Formula & Space group & Theory & Result \\
\hline
SrCo$_2$(AsO$_4$)$_2$ & P$\bar{3}$ & PBEsol+DMFT at 600 K with no U on the anions & photon energy at which an insulator's DMFT absorption coefficient reaches 5 μm⁻¹ 3.9 eV; DMFT-calculated linear absorption coefficient for 633 nm light 0.0 per μm; DMFT reflectance at 633 nm 8 %; paramagnetic band gap in the DMFT optical calculation 2.6 eV; DMFT-calculated solar absorptivity of the insulator at a film thickness of 200 nm 2 % \\
NiNb2O4(SO3)2 & P-1 & r²SCAN+DMFT at 600 K with no U on the anions & photon energy at which an insulator's DMFT absorption coefficient reaches 5 μm⁻¹ 3.2 eV; α$_{sol}$ (200 nm film, DMFT) 4.6 %; DMFT-calculated linear absorption coefficient for 633 nm light 0.0 per μm; DMFT reflectance at 633 nm 13 %; paramagnetic band gap in the DMFT optical calculation 2.9 eV \\
BiNiO(AsO$_4$) & P$\bar{1}$ & r²SCAN+DMFT at 600 K with no U on the anions & photon energy at which an insulator's DMFT absorption coefficient reaches 5 μm⁻¹ 3.5 eV; α$_{sol}$ (200 nm film, DMFT) 2.1 %; DMFT-calculated linear absorption coefficient for 633 nm light 0.0 per μm; DMFT reflectance at 633 nm 15 %; paramagnetic band gap in the DMFT optical calculation 3.2 eV \\